Calculated properties

When Sc3GaN4 (Pm-3m) is calculated with DFT (PBEsol) (remark: doubtful: it includes the strain energy of another functional's geometry), the energy of mixing ΔE_mix (reference states: ScN and GaN, both in space group Fm-3m) is 63.33 meV per atom.

We ran r2SCAN meta-GGA on ordered Sc0.5Ga0.5N (P4/mmm, #123) and found that its energy of mixing ΔE_mix (reference states: ScN and GaN, both in space group Fm-3m) is 99.30 meV per atom.